* the reaction SiHF* → SiH* + F* on Si-terminated C49-TiSi2(021) (axes a < c < b): rev-vdW-DF2 F-Si distance in the transition state (breaking bond) 2.02 Å, magnitude of the transition state's imaginary frequency (rigid slab) 194 cm-1, net Bader charge on the adsorbate in the transition state -0.59 e, zero-point correction to the forward barrier -0.04 eV
* the reaction SiH2F2* → SiH2F* + F* on Si-terminated NiSi2(111): rev-vdW-DF2 F-Si distance in the transition state (breaking bond) 1.82 Å, magnitude of the transition state's imaginary frequency (rigid slab) 186 cm-1, net Bader charge on the adsorbate in the transition state -0.38 e, zero-point correction to the forward barrier -0.05 eV
* SiClF2(ads) → SiClF(ads) + F(ads) on Si-terminated RhSi(011) (MnP type, axes b < a < c): rev-vdW-DF2 F-Si distance in the transition state (breaking bond) 2.00 Å, magnitude of the transition state's imaginary frequency (rigid slab) 68 cm-1, net Bader charge on the adsorbate in the transition state -0.35 e, zero-point correction to the forward barrier -0.03 eV
* SiHF2_ads → SiHF_ads + F_ads on silicon-terminated CoSi2(111): rev-vdW-DF2 F-Si distance in the transition state (breaking bond) 2.26 Å, magnitude of the transition state's imaginary frequency (rigid slab) 124 cm-1, net Bader charge on the adsorbate in the transition state -0.50 e, zero-point correction to the forward barrier -0.03 eV
* the reaction SiHF3* → SiHF2* + F* on Rh(111): rev-vdW-DF2 (remark: it probably has a faster way to split; DFT didn't follow the whole path) F-Si distance in the transition state (breaking bond) 1.69 Å, magnitude of the transition state's imaginary frequency (rigid slab) 132 cm-1, net Bader charge on the adsorbate in the transition state -0.26 e, zero-point correction to the forward barrier -0.04 eV
* bond-breaking step that turns adsorbed SiHF into adsorbed SiH plus fluorine adatom on Ni/Si-terminated NiSi(111): rev-vdW-DF2 (remark: the surface itself rearranges) F-Si distance in the transition state (breaking bond) 1.74 Å, magnitude of the transition state's imaginary frequency (rigid slab) 78 cm-1, net Bader charge on the adsorbate in the transition state -0.13 e, zero-point correction to the forward barrier -0.02 eV
* SiH2F* → SiH2* + F* on the Mo/Si-terminated (110) surface of tetragonal MoSi2: rev-vdW-DF2 F-Si distance in the transition state (breaking bond) 2.94 Å, magnitude of the transition state's imaginary frequency (rigid slab) 82 cm-1, net Bader charge on the adsorbate in the transition state -0.81 e, zero-point correction to the forward barrier -0.05 eV
* SiF2* → SiF* + F* on Mo(110): rev-vdW-DF2 F-Si distance in the transition state (breaking bond) 2.22 Å, magnitude of the transition state's imaginary frequency (rigid slab) 208 cm-1, net Bader charge on the adsorbate in the transition state -0.72 e, zero-point correction to the forward barrier -0.02 eV
* SiClF2* ⟶ SiClF* + F* at the Ni-terminated (100) facet of δ-phase Ni2Si (lattice constants b < a < c): rev-vdW-DF2 F-Si distance in the transition state (breaking bond) 2.45 Å, magnitude of the transition state's imaginary frequency (rigid slab) 100 cm-1, net Bader charge on the adsorbate in the transition state -0.61 e, zero-point correction to the forward barrier -0.04 eV
* SiClF* → SiCl* + F* on Ru/Si-terminated RuSi(110) with the CsCl structure: rev-vdW-DF2 F-Si distance in the transition state (breaking bond) 2.39 Å, magnitude of the transition state's imaginary frequency (rigid slab) 47 cm-1, net Bader charge on the adsorbate in the transition state -0.35 e, zero-point correction to the forward barrier -0.02 eV